First-principles data

r2SCAN + spin-orbit coupling run on Rb2Pd3S4 in Fmmm (remark: The undoped crystal's own electrons and holes change the coefficient by 10 μV/K or more up to 10¹⁸ per cm³ at 900 K, and the second set's often at heavier doping and lower temperature too. Those values hang on the gap, and on giving electrons and holes the same relaxation time. r2SCAN usually makes a gap too narrow. HSE06 gives these bands a gap of 2.20 eV) finished: intrinsic Seebeck coefficient at 900 K with DOS scattering = -678 uV/K